Computed values

Q: What does PBEsol-1/2 give for Cs3Cd2F7 in No. 139?
A: The direct–fundamental bandgap difference ΔEg (PBEsol-1/2) is 0.45 eV.

Task: estimate the PBEsol-1/2 result for ilmenite-type MgSnO3 in R-3.
Answer: direct–fundamental bandgap difference ΔEg (PBEsol-1/2) 0.19 eV